Simulation summary

Q: What does r2SCAN give for Am5YN6 [C2/m, No. 12]?
A: The maximum ρλ over the transport axes is 26.1 ×10⁻¹⁶ Ω m² and the spin polarization P of the electric current is 100 %.

Task: estimate the r2SCAN result for ScNaRbF5 [C2/c, No. 15].
Answer: average Bader volume of Rb 26.8 Å³, average Bader volume of Na 9.2 Å³, average Bader volume of Sc 8.1 Å³ and average Bader volume of F 17.9 Å³